optB88-vdW//r²SCAN+rVV10 gives tetrakis(dimethylamido)hafnium adsorbed on a full inhibitor layer of butylphosphonic acid (bound by BuPO3H2 → PC4H10O3* + ½ H2; 4.8 per nm²), less one molecule per cell, on bare Pt(111) (1.67 nm² cell) (remark: not checked against measurements; the reference layer relaxed to a lower form) an adsorption energy for molecular (undissociated) adsorption, negative if favourable of -1.52 eV. optB88-vdW//r²SCAN+rVV10 gives tricarbonyl(cycloheptatriene)molybdenum adsorbed on a full inhibitor layer of ethanol (bound by EtOH → C2H5O* + ½ H2; 6.7 per nm²), less one molecule per cell, on bare TiN(100) (1.78 nm² cell) (remark: not checked against measurements) an adsorption energy for molecular (undissociated) adsorption, negative if favourable of -0.82 eV. ωB97M-V//r²SCAN+rVV10 predicts that H2 adsorbed on hydroxylated monoclinic ZrO2(-111), with 4.5 bridging OH per nm², carrying the product of O-H* + Mo(NtBu)2(NMe2)2 → O-Mo(NtBu)2(NMe2)* + HNMe2 (surface cell area 1.33 nm²) (remark: not checked against measurements) has an adsorption energy for molecular (undissociated) adsorption, negative if favourable of -0.11 eV. r²SCAN+rVV10 gives H2 adsorbed on amorphous Al2O3 with 7.2 OH per nm², carrying the product of O-H* + Ru(acac)2(CO)2 → O-Ru(acac)(CO)2* + Hacac (surface cell area 2.22 nm²) (remark: not checked against measurements; one patch of a glass that a learned potential made; the slab has a lower form) an adsorption energy for molecular (undissociated) adsorption, negative if favourable of -0.78 eV. r²SCAN+rVV10 predicts that MoCl5 adsorbed on a full inhibitor layer of octylphosphonic acid (bound by OctPO3H2 + OH* → PC8H18O3* + H2O; 4.1 per nm²) on amorphous SiO2 film surface with an areal OH density of 4.1/nm² (surface cell area 1.45 nm²) (remark: not checked against measurements; one patch of a glass that a learned potential made; the slab has a lower form) has an adsorption energy for molecular (undissociated) adsorption, negative if favourable of -0.56 eV. optB88-vdW//r²SCAN+rVV10 gives HfCl4 adsorbed on a full inhibitor layer of aniline (bound by aniline → C6H6N* + ½ H2; 3.3 per nm²) on bare Ru(10-10) surface (surface cell area 0.92 nm²) (remark: not checked against measurements; its electronic state is in doubt; r2SCAN+rVV10's magnetism here may be an artefact) an adsorption energy for molecular (undissociated) adsorption, negative if favourable of -0.87 eV. optB88-vdW//r²SCAN+rVV10 predicts that H2O adsorbed on a full inhibitor layer of isopropanol (bound by iPrOH → C3H7O* + ½ H2; 4.0 per nm²) on bare W(110) surface (surface cell area 1.48 nm²) (remark: r2SCAN+rVV10 missed its lab check on layers' densities and losses; includes a rearrangement of the surface) has an adsorption energy for molecular (undissociated) adsorption, negative if favourable of -0.47 eV. ωB97M-V//r²SCAN+rVV10 gives (cyclopentadienyl)tris(dimethylamido)hafnium adsorbed on 4H-SiC(0001) surface with each outermost Si atom capped by a single H (surface cell area 0.98 nm²) (remark: not checked against measurements; on the hexagonally stacked one of this polytype's two terraces) an adsorption energy for molecular (undissociated) adsorption, negative if favourable of -0.78 eV.